Calculated properties

## low-density amorphous InGaZnO$_{4}$ (5.53 g/cm³), O atom (neighbours Ga at 1.86 Å (which has 4 O), Ga at 1.94 Å (4 O), In at 2.06 Å (5 O); 2.79 Å from the defect) at interstitial H (charge -1; as H on metal; nearest metals Ga at 1.6 Å, Zn at 1.7 Å, Ga at 3.1 Å, Ga at 3.1 Å and Ga at 3.1 Å)
HSE06 on r²SCAN geometries results
remark: such values missed their lab check; a learned potential made the glass; usually not the lowest form at this charge
electric quadrupole coupling constant C_Q of the O-17 nucleus: 4.12 MHz
EFG asymmetry parameter η: 0.28

## amorphous In-Ga-Zn oxide (In:Ga:Zn = 4:1:1), O atom (bonded to 3 In and 1 Ga at 1.97 to 2.35 Å), defect-free, quenched sample 4
LAK on r²SCAN geometries results
remark: such values missed their lab check; a learned potential made the glass
electric quadrupole coupling constant C_Q of the O-17 nucleus: 2.21 MHz

## a-In–Ga–Zn–O with cation ratio In:Ga:Zn = 2:2:1, O atom (bonded to 2 In and 1 Ga; 3.92 Å from the defect) at interstitial H (charge -1; as H on metal; nearest metals In at 1.9 Å, In at 1.9 Å, Zn at 3.0 Å, Ga at 3.3 Å and In at 3.4 Å)
HSE06 on r²SCAN geometries results
remark: such values missed their lab check; a learned potential made the glass; usually not the lowest form at this charge
electric quadrupole coupling constant C_Q of the O-17 nucleus: -3.74 MHz

## a-In–Ga–Zn–O with cation ratio In:Ga:Zn = 2:1:3, O atom (bonded to 4 In at 2.03 to 2.35 Å), defect-free, quenched sample 2
DFT-r2SCAN results
remark: such values missed their lab check; a learned potential made the glass
electric quadrupole coupling constant C_Q of the O-17 nucleus: -1.65 MHz
EFG asymmetry parameter η: 0.76

## a-In–Ga–Zn–O with cation ratio In:Ga:Zn = 1:3:6, O atom (bonded to 2 Ga and 1 Zn; 3.11 Å from the defect) at interstitial H (charge -1; as a hydroxyl; nearest metals Zn at 2.5 Å, Zn at 2.6 Å, In at 2.7 Å, Ga at 3.0 Å and Zn at 3.0 Å)
HSE06 on r²SCAN geometries results
remark: such values missed their lab check; a learned potential made the glass; it may ionize in a larger cell; metals trap two of the electrons, and in HSE06 such forms are almost never as stable as charge +1; includes a lasting rearrangement of the glass
electric quadrupole coupling constant C_Q of the O-17 nucleus: 5.81 MHz

## a-InZnO (In:Zn = 1:3), O atom (bonded to 1 In and 3 Zn; 3.06 Å from the defect) at an O vacancy holding one H (charge +1; as H on metal; the missing O was bonded to 3 In and 1 Zn; nearest metals Zn at 2.0 Å, In at 2.1 Å, In at 2.2 Å, In at 2.7 Å and Zn at 2.8 Å)
LAK on r²SCAN geometries results
remark: such values missed their lab check; a learned potential made the glass; the sign means little, as η is near 1
electric quadrupole coupling constant C_Q of the O-17 nucleus: 2.78 MHz

## a-In–Ga–Zn–O with cation ratio In:Ga:Zn = 1:2:1, O atom (bonded to 1 In and 2 Ga; 2.62 Å from the defect) at an O vacancy holding one H (charge +1; as H on metal; the missing O was bonded to 1 In, 2 Ga and 1 Zn; nearest metals Ga at 1.8 Å, In at 2.0 Å, Ga at 2.5 Å, Zn at 2.6 Å and Ga at 3.7 Å)
LAK on r²SCAN geometries results
remark: such values missed their lab check; a learned potential made the glass
electric quadrupole coupling constant C_Q of the O-17 nucleus: 5.48 MHz

## a-GaZnO (Ga:Zn = 5:1), O atom (of a hydroxyl; neighbours Ga at 1.92 Å (which has 4 O), Ga at 2.17 Å (4 O); H at 0.974 Å; 0.97 Å from the defect) at interstitial H (charge -1; as a hydroxyl; nearest metals Ga at 2.3 Å, Zn at 2.4 Å, Ga at 2.5 Å, Ga at 2.6 Å and Ga at 2.7 Å)
LAK on r²SCAN geometries results
remark: such values missed their lab check; a learned potential made the glass; metals trap two of the electrons, and in HSE06 such forms are almost never as stable as charge +1; includes a lasting rearrangement of the glass; the sign means little, as η is near 1
electric quadrupole coupling constant C_Q of the O-17 nucleus: -6.55 MHz
EFG asymmetry parameter η: 0.90

## a-In–Ga–Zn–O with cation ratio In:Ga:Zn = 5:1:6, O atom (bonded to 4 In at 2.09 to 2.45 Å), defect-free, quenched sample 3
DFT-r2SCAN results
remark: such values missed their lab check; a learned potential made the glass
electric quadrupole coupling constant C_Q of the O-17 nucleus: -2.49 MHz
EFG asymmetry parameter η: 0.86

## a-InZnO (In:Zn = 5:1), O atom (bonded to 4 In; 3.37 Å from the defect) at interstitial H (charge +1; as a hydroxyl; nearest metals In at 2.5 Å, In at 2.6 Å, In at 2.7 Å, In at 2.9 Å and In at 3.0 Å)
LAK on r²SCAN geometries results
remark: such values missed their lab check; a learned potential made the glass
electric quadrupole coupling constant C_Q of the O-17 nucleus: -1.82 MHz

## a-In–Ga–Zn–O with cation ratio In:Ga:Zn = 3:1:2, O atom (bonded to 2 In and 1 Ga; 3.18 Å from the defect) at an O vacancy (charge +2; the missing O was bonded to 2 In and 1 Ga; nearest metals In at 2.3 Å, In at 2.4 Å, Ga at 2.6 Å, Zn at 3.4 Å and Ga at 3.5 Å)
LAK on r²SCAN geometries results
remark: such values missed their lab check; a learned potential made the glass
electric quadrupole coupling constant C_Q of the O-17 nucleus: 4.65 MHz

## a-In$_{2}$O$_{3}$, O atom (bonded to 4 In at 2.06 to 2.34 Å), defect-free, quenched sample 3
r²SCAN with semicore states results
remark: such values missed their lab check; a learned potential made the glass
electric quadrupole coupling constant C_Q of the O-17 nucleus: 2.74 MHz